α-gallium nitride, Fe_Ga, charge 0, spin 5/2, about C3v symmetry, nucleus: Ga with 4 N at 1.95 Å, 3.18 Å from the atom with the most spin, mean of 3 alike | r2SCAN on HSE06 geometries (remark: the isotropic part lacks core polarization; in a test radical the isotropic part was over 25% off the all-electron value) | ⁶⁹Ga isotropic hyperfine coupling 5.38 MHz | b(⁶⁹Ga) (axial hf term, A∥ = a + 2b) 1.09 MHz
IGZO in P2/m, Zn_Ga-N_O pair, Ga and Zn ordered in rows, charge +3, spin 1/2, on the O site with 1 Ga and 3 In at a mean 2.15 Å, about C1 symmetry, nucleus: Ga with 5 O at 1.85 to 2.23 Å, 3.52 Å from the atom with the most spin | DD-PBE0 on HSE06 geometries (remark: the isotropic part lacks core polarization) | ⁶⁹Ga isotropic hyperfine coupling 0.60 MHz | b(⁶⁹Ga) (axial hf term, A∥ = a + 2b) 0.42 MHz